Task: estimate the HSE06-D3(BJ)//r2SCAN+rVV10 result for the etch step (*Ge)2(*GeH)Ge(SH) + HF(g) → (*Ge)2(*GeH)GeF + H2S(g) (HF replacing SH) on dimerized Ge(100)-(2×1) with one SH at the same end of every dimer in the row and one H at the opposite end (Ge with initial-state bonds to S at 2.27 Å and to Ge at 2.45, 2.46 and 2.51 Å, 2.27 Å bond cleaving, in a 1.28 nm² cell) (remark: not checked against measurements).
Answer: adsorption energy E_ads before reaction (negative = exothermic) -0.44 eV, energy of reaction for infinitely separated reactants and products 0.32 eV, ΔE (separated reactants → adsorbed products) 0.01 eV and desorption energy E_des of the volatile product 0.31 eV

Q: What does r2SCAN+rVV10 give for the reaction O-InMe(dmp)* + H2O → O-In(OH)(dmp)* + CH4 (co-reactant's ligand exchange; following O-H* + InMe2(dmp) → O-InMe(dmp)* + CH4; the grafted In is bonded to one O of the surface; dmp = 3-dimethylaminopropyl) on α-cristobalite SiO2(101) surface with 4.9 single silanol groups/nm² (A_cell = 1.63 nm²) (remark: not checked against measurements)?
A: The adsorption energy E_ads of the reactant (negative = exothermic) is -0.75 eV, the energy of reaction ΔEr (reactants and products both separated) is -0.75 eV, the ΔE from infinitely separated reactants to infinitely separated products for the best of the sites tested is -0.99 eV, the energy of the adsorbed products relative to the separated reactants, prior to desorption is -0.92 eV and the volatile by-product desorption energy is 0.17 eV.

Task: estimate the rev-vdW-DF2//r2SCAN+rVV10 result for the etch step (*Si)3Si(CH3) + HBr(g) → (*Si)2SiBr(CH3) + *SiH (HBr breaking the Si-Si back bond) on Si(111):CH3 (one CH3 bound to each first-layer Si) (A_cell = 1.15 nm²) (remark: not checked against measurements).
Answer: adsorption energy E_ads before reaction (negative = exothermic) -0.14 eV and product energy minus the sum of the isolated reactant energies 1.11 eV

Q: What does RPBE//r2SCAN+rVV10 give for the etch step (*N)2(*NH)HfF + HF(g) → (*N)2HfF2···*NH2 (HF adding across the Hf-N back bond (to *NH); Hf in place of the reacting Si atom; the site also has a dative bond to *NH) on β-Si3N4(0001) with 6.0 NH2 and 6.0 NH per nm² (1.50 nm² cell) (remark: not checked against measurements)?
A: The adsorption energy E_ads before reaction (negative = exothermic) is -0.42 eV and the product energy minus the sum of the isolated reactant energies is -1.02 eV.